{"formula": "GaAsP2Se6", "sg": "R3", "case": "atomically thin sheet, 2 ML", "xc": "rVV10", "nearest-neighbor distance averaged over all atoms [Å]": 2.384, "distance between the outermost atomic planes [Å]": 10.27, "mean layer spacing [Å]": 6.668}